{"formula": "Si2SO3", "sg": "C2", "case": "C2 order with 38% unlike pairs", "xc": "vdW-DF3-opt1", "remark": "doubtful: it includes the strain energy of another functional's geometry", "E − E(C2 order, 54% unlike pairs) [meV atom⁻¹]": -22.99}